Simulation summary

* melt-quenched amorphous InGaZnO$_4$ (quench rate 270 K/ps), O atom (bonded to 1 In, 2 Ga and 1 Zn; 2.65 Å from the defect) at interstitial H (charge -1; as H on metal; nearest metals Zn at 1.7 Å, Zn at 1.7 Å, Zn at 2.4 Å, Zn at 2.5 Å and Zn at 3.0 Å): r2SCAN (remark: not checked against measurements; a learned potential made the glass; usually not the lowest form at this charge; without the cell's charged background, about 0.2 eV higher per unit of positive charge; with the core hole its sign may differ) O 1s BE shift (initial state only) vs. mean O BE of the defect-free film 0.08 eV, O 1s binding energy shift without final-state effects, relative to the same atom in the absence of the defect -0.25 eV
* elementary step CH$_3$C(C)C(C)(CH$_3$)O* + * → CH$_3$C(C)C(CH$_3$)O* + C* on Ru(0001): harmonic transition-state theory on optB88-vdW//rev-vdW-DF2 (remark: the same calculation in rev-vdW-DF2 missed its lab check on barriers) log10 of the rate constant of the forward reaction in s⁻¹ at 200 °C 6.1, log10 of the rate constant of the forward reaction in s⁻¹ at 300 °C 7.4, log10 of the rate constant of the forward reaction in s⁻¹ at 400 °C 8.4, base-10 logarithm of the per-site reverse rate constant in s⁻¹ at 300 °C and unit coverages 0.8
* In-Ga-Zn oxide (amorphous, 4:2:3 metal atomic ratio), In atom (bonded to 5 O; 3.79 Å from the defect) at interstitial H (charge +1; as a hydroxyl; nearest metals Zn at 2.4 Å, In at 2.5 Å, Zn at 2.5 Å, In at 2.6 Å and In at 2.6 Å): HSE06 on r2SCAN geometries (remark: such values missed their lab check, which had only other elements; a learned potential made the glass; the sign means little, as η is near 1) ¹¹⁵In C_Q -115 MHz
* bare, unpassivated (100) TiN, surface Ti atom (bonded to 5 N, and to I of the adsorbate; 0.1 Å below the adsorbate-free surface's top heavy atom) beside intact adsorbed EtI, θ = 0.86 nm⁻²: r2SCAN on r2SCAN+rVV10 geometries ground-state q$_{Bader}$(Ti) 1.81 e, Ti Bader charge (core-hole state, incl. hole charge) 1.43 e